Simulation summary

the dissociation step *BH2OH → *BH2 + *OH on the (110) facet of Mo was studied in harmonic transition-state theory on rev-vdW-DF2 (remark: this method missed its lab check on barriers), where its log10 kf(200 °C) in s⁻¹ equals 6.1, its log10 kf(300 °C) in s⁻¹ equals 7.4, its log10 kf(400 °C) in s⁻¹ equals 8.3, its log10 of the reverse rate constant in s⁻¹ at 300 °C, per site at unit coverages equals 3.9 and its log10 of the reaction probability per gas-surface collision at 300 °C equals 0.0.
Within harmonic transition-state theory on RPBE//rev-vdW-DF2, the reaction SiCl3N(CH3)2* → N(CH3)2* + SiCl3* on Si-terminated hexagonal MoSi2(10-11) (remark: the reactant is unbound in this method, so this means little) is found to have a log10 kf(200 °C) in s⁻¹ of -5.9, a log10 kf(300 °C) in s⁻¹ of -2.9 and a log10 kf(400 °C) in s⁻¹ of -0.8.
Within HSE06 on r2SCAN+rVV10 geometries, zinc blende Ga0.75Sc0.25N with Al on 8.33% of the cation sites (stress-free, one quasi-random Ga32Sc12Al4N48 cell) (remark: this method missed its lab check) is found to have a calculated band gap Eg (counting any defect levels) of 3.8 eV.
Within ωB97M-V//ωB97X-D3(BJ), the gas-phase ion-pair formation e⁻ + WO2F → WO2⁺ + F⁻ + e⁻ (remark: not checked against measurements) is found to have a thermochemical reaction threshold ΔE(0 K) of 11.74 eV.